## Ba2CuCl6 [P21/c, no. 14]
r2SCAN+U+rVV10 results
average volume of barium atoms by Bader partitioning: 25.6 Å³
average volume of copper atoms by Bader partitioning: 10.9 Å³
average volume of chlorine atoms by Bader partitioning: 30.3 Å³

## Sc4PNS2 [P2/m]
DFT-r2SCAN results
average volume of scandium atoms by Bader partitioning: 10.2 Å³
average volume of phosphorus atoms by Bader partitioning: 24.6 Å³
average volume of nitrogen atoms by Bader partitioning: 16.8 Å³
average volume of sulfur atoms by Bader partitioning: 24.3 Å³

## CdGa2I6 [R3]
r2SCAN+rVV10 results
average volume of cadmium atoms by Bader partitioning: 20.0 Å³
average volume of gallium atoms by Bader partitioning: 17.1 Å³
average volume of iodine atoms by Bader partitioning: 47.2 Å³

## ZrRuSi [P-62m]
DFT-r2SCAN results
average volume of zirconium atoms by Bader partitioning: 13.1 Å³
average volume of ruthenium atoms by Bader partitioning: 18.6 Å³
average volume of silicon atoms by Bader partitioning: 15.9 Å³